Calculated properties

We ran DFT (r2SCAN) on tetragonal Y2Ru5ZnB2 (P4/mbm) and found that its absorption of a small sphere in water (400 to 700 nm) is 17 μm²/μm³ and its absorption of a small sphere in water (700 to 1350 nm) is 5.0 μm²/μm³.